TlAg3TiSe4 in P-43m, cubic was studied in r²SCAN's bands with HSE06's correction to the gap (with spin-orbit coupling), where its calculated band gap with spin-orbit coupling, negative for an overlap equals 2.08 eV.

YRh2B2 in I4/mmm was studied in PBEsol, where its phonon-limited resistivity at 300 K equals 19.1 μΩ cm.

AgAlS2 in P3m1 was studied in DD-r²SCANH with spin-orbit coupling, where its calculated band gap equals 3.22 eV. Measurements on AgAlS2 (chalcopyrite, I-42d) find a band gap of 3.13 eV.

Within HSE06, Cs2LiLuBr6 in Fm-3m, cubic is found to have a calculated least direct gap of 5.63 eV.

Within PBEsol, cubic Laves phase LuAl2 in Fd-3m is found to have a logarithmic mean energy of the phonons that couple of 18.7 meV, a London penetration depth without defects of 55 nm, a coherence length without defects of 2840 nm and a product of λ and the phonons' mean square energy of 207 meV².

Within r²SCAN+rVV10, Zr2CuSb3 in P-4m2, tetragonal is found to have a net moment of 0.00 μB/atom.

Within PBEsol, Y2S3 (yttrium(III) sulfide) in R-3c, rhombohedral is found to have a rise of pressure for each kelvin at fixed volume and 300 K by PBEsol of 1.31 MPa/K and an absolute value of the change of pressure for each kelvin at fixed volume and 300 K by PBEsol of 1.31 MPa/K.

ScB (scandium monoboride) in R-3m, rhombohedral was studied in PBEsol, where its logarithmic mean energy of the phonons that couple equals 35.0 meV and its product of λ and the phonons' mean square energy equals 569 meV².